According to r2SCAN, Tc₄U₂La₃ in C2/m has a 450 nm reflectance of 55 %, a 550 nm reflectance of 55 %, a 633 nm reflectance of 58 % and a 650 nm reflectance of 59 %.